| compound | system | theory | remark | result |
|---|---|---|---|---|
| defect complex of an oxygen vacancy and an added nitrogen atom near the a-Al2O3/a-InGaZnO4 heterointerface | 6.6 Å deep in a-InGaZnO4, measured from interface 2 | HSE06 | one site in one model; this method missed its lab check | isotropic part of the 14N hyperfine tensor at the atom with the largest spin, charge state 0 18.1 MHz |
| O vacancy next to 2 substitutional N on 2 neighboring O sites, near the interface of amorphous La2O3 on amorphous SiO2 | 1.8 Å deep in a-La2O3, measured from interface 1 | HSE06 | one site in one model; involves a charge at which two N have bonded as N2 or its anion; the defect moves or rebonds away from this site; this method missed its lab check | isotropic part of the 14N hyperfine tensor at the atom with the largest spin, charge state +5 8.2 MHz |
| an Al vacancy near the interface of Si3N4 on the polar faces of Al0.25Ga0.75N | 5.8 Å into the Al0.25Ga0.75N from interface 1, the metal face, (0001), of Al0.25Ga0.75N against Si3N4, at a site bonded to 4 N | HSE06 | one site in one model; the defect moves or rebonds away from this site; this method missed its lab check | isotropic part of the 14N hyperfine tensor at the atom with the largest spin, charge state +4 28.0 MHz |
| defect complex of an oxygen vacancy and an added nitrogen atom near the a-HfO2/a-In2O3 heterointerface | 6.5 Å deep in a-In2O3, measured from interface 1 | HSE06 | one site in one model; the defect moves or rebonds away from this site; its depth differs with its charge; this method missed its lab check | isotropic part of the 14N hyperfine tensor at the atom with the largest spin, charge state +4 49.0 MHz |
| N on O's site near the interface of amorphous Al2O3 on amorphous InGaZn4O7 | 0.8 Å into the amorphous Al2O3 from interface 1, at a site bonded to 2 Al + 1 Zn | HSE06 | one site in one model; this method missed its lab check | isotropic part of the 14N hyperfine tensor at the atom with the largest spin, charge state 0 26.0 MHz |
| interstitial O near the interface of SiO2 on the polar faces of GaN | 0.2 Å into the GaN from interface 1, the Ga face, (0001), of GaN against SiO2, bonded to 2 Ga + 1 N at charge +2, bonded to 3 Ga at charge -2 | HSE06 | one site in one model; this method missed its lab check | isotropic part of the 14N hyperfine tensor at the atom with the largest spin, charge state +2 21.5 MHz |
| N replacing O near the interface of an amorphous SiO2 layer on amorphous InGaZnO4 | 6.5 Å deep in the a-InGaZnO4 layer measured from interface 1, bonded to 1 Ga, 1 In and 1 Zn | HSE06 | one site in one model; this method missed its lab check | isotropic part of the 14N hyperfine tensor at the atom with the largest spin, charge state +4 45.2 MHz |
| an O vacancy with added N near the interface of amorphous HfO2 on amorphous SiO2 (model 2) | 1.0 Å into the amorphous HfO2 from interface 1 | HSE06 | one site in one model; this method missed its lab check | isotropic part of the 14N hyperfine tensor at the atom with the largest spin, charge state +2 35.2 MHz |